Computed values

We ran r2SCANh on ordered Mg1.5Hg0.5OS [No. 5] (remark: doubtful: it includes the strain energy of another functional's geometry) and found that its mixing enthalpy with respect to I-42d Hg2OS and I-42d Mg2OS is -24.10 meV atom⁻¹.